First-principles data

We ran SevenNet-l3i5 (machine-learned potential) on intermetallic Rh2Cu7 (space group Fmmm) and found that its formation energy is 0.06 eV/atom.